Simulation summary

We ran DFT-r2SCAN on V₅TiC₆ [C2/m] and found that its crystal density is 5.71 g/cm3, its energy above the convex hull of competing phases is 60 meV atom⁻¹, its cohesive energy is 6.75 eV/atom and its DOS(EF) is 0.51 per eV per atom.
When the (103) surface of Ta3Nb2 [I4/mmm] is calculated with r2SCAN+rVV10, the surface energy per unit area is 2.86 J/m2.